## orthorhombic Pbcn (No. 60) HfO2 with Sr on 3.12% of the cation sublattice, compensating vacancies on 1.56% of the O sublattice and uncompensated vacancies on another 1.56% of the O sublattice, zero stress, one Hf31SrO62 special quasirandom structure (SQS)
r2SCAN+rVV10 results
remark: not checked against measurements
energy relative to the polar o-phase (Pca2_1): 85.4 meV per formula unit

## La-doped m-Hf0.75Zr0.25O2 (P21/c), 6.25 cat% La, with 1.56% compensating O vacancies, zero stress, one Hf23Zr7La2O63 special quasirandom structure (SQS)
HSE06 on r2SCAN+rVV10 geometries results
remark: not checked against measurements
energy relative to the polar o-phase (Pca2_1): -36.8 meV per formula unit

## tetragonal (P42/nmc) Hf0.5Zr0.5O2 with La on 3.12% of the cation sites and P on 3.12% of the cation sites, stress-free, one quasi-random Hf15Zr15LaPO64 cell
r2SCAN+rVV10 results
remark: this method missed its lab check
energy relative to the polar o-phase (Pca2_1): -25.4 meV per formula unit

## tetragonal (P42/nmc) ZrO2 with Y on 6.25% of the cation sites and V on 6.25% of the cation sites, stress-free, one quasi-random Zr28Y2V2O64 cell
PBEsol results
remark: the same calculation in r2SCAN+rVV10 missed its lab check
energy relative to the polar o-phase (Pca2_1): -32.7 meV per formula unit

## antipolar Pbca-ZrO2 with 3.12% of the host cations replaced by magnesium and 6.25% by niobium, zero stress, one Zr29Nb2MgO64 special quasirandom structure (SQS)
PBEsol results
remark: not checked against measurements
energy relative to the polar o-phase (Pca2_1): -10.5 meV per formula unit

## monoclinic (P21/c) Hf0.25Zr0.75O2 with Gd on 12.5% of the cation sites and compensating vacancies on 3.12% of the O sites, stress-free, one quasi-random Zr21Hf7Gd4O62 cell
HSE06 on r2SCAN+rVV10 geometries results
remark: not checked against measurements; the polar phase is strongly distorted; a more distorted form of the stress-free polar phase is lower
energy relative to the polar o-phase (Pca2_1): -59.4 meV per formula unit

## tetragonal (P42/nmc) Hf0.25Zr0.75O2 with Ga on 6.25% of the cation sites and compensating vacancies on 1.56% of the O sites, stress-free, one quasi-random Zr23Hf7Ga2O63 cell
LDA results
remark: the same calculation in r2SCAN+rVV10 missed its lab check
energy relative to the polar o-phase (Pca2_1): -10.7 meV per formula unit

## monoclinic (P21/c) HfO2 with La on 12.5% of the cation sites and compensating vacancies on 3.12% of the O sites, with the dopants filling adjacent cation planes in turn, normal to the polar phase's c axis, stress-free, Hf28La4O62 cell
r²SCAN results
remark: not checked against measurements; the polar phase is strongly distorted
energy relative to the polar o-phase (Pca2_1): -11.3 meV per formula unit

## vacancy-compensated Sc-doped Hf0.75Zr0.25O2 in the antipolar Pbca structure, 6.25% Sc on cation sites, 1.56% V_O on O sites, zero stress, one Hf23Zr7Sc2O63 special quasirandom structure (SQS)
PBEsol results
remark: not checked against measurements
energy relative to the polar o-phase (Pca2_1): -13.2 meV per formula unit

## scandium- and phosphorus-codoped HfO2, space group Pbcn (No. 60), cation-site fractions 6.25% Sc and 6.25% P, zero stress, one Hf28Sc2P2O64 special quasirandom structure (SQS)
r²SCAN results
remark: not checked against measurements
energy relative to the polar o-phase (Pca2_1): 27.4 meV per formula unit

## tetragonal (P42/nmc) Hf0.5Zr0.5O2 with Y on 6.25% of the cation sites and H on 3.12% of the anion sites, stress-free, one quasi-random Hf15Zr15Y2O62H2 cell
HSE06 on r2SCAN+rVV10 geometries results
remark: the same calculation in r2SCAN+rVV10 missed its lab check
energy relative to the polar o-phase (Pca2_1): 42.1 meV per formula unit

## monoclinic ZrO2, space group P21/c, with Y on 3.12% and V on 3.12% of cation sites, zero stress, one Zr30YVO64 special quasirandom structure (SQS)
r²SCAN results
remark: not checked against measurements
energy relative to the polar o-phase (Pca2_1): -41.0 meV per formula unit

## tetragonal Hf0.5Zr0.5O2:Al,W (P42/nmc, 6.25% Al and 3.12% W relative to all cations), zero stress, one Zr15Hf14Al2WO64 special quasirandom structure (SQS)
HSE06 on r2SCAN+rVV10 geometries results
remark: the same calculation in r2SCAN+rVV10 missed its lab check; the tetragonal cell is distorted, and is tetragonal only on average
energy relative to the polar o-phase (Pca2_1): -2.0 meV per formula unit

## Ge-doped t-Hf0.75Zr0.25O2 (P42/nmc, 6.25% Ge on cation sites), zero stress, one Hf23Zr7Ge2O64 special quasirandom structure (SQS)
PBEsol results
remark: the same calculation in r2SCAN+rVV10 missed its lab check
energy relative to the polar o-phase (Pca2_1): 12.0 meV per formula unit

## t-phase ZrO2 (P42/nmc) with 6.25 cation % Al filled layer by layer into adjacent cation planes stacked along [010] of the polar phase and compensating vacancies at 1.56% of the O positions, supercell of Zr30Al2O63, σij = 0 for all components
r2SCAN+rVV10 results
remark: this method missed its lab check
energy relative to the polar o-phase (Pca2_1): -24.6 meV per formula unit

## monoclinic HfO2, space group P21/c, with Sc on 3.12% and P on 3.12% of cation sites, zero stress, one Hf30ScPO64 special quasirandom structure (SQS)
r²SCAN results
remark: not checked against measurements
energy relative to the polar o-phase (Pca2_1): -61.3 meV per formula unit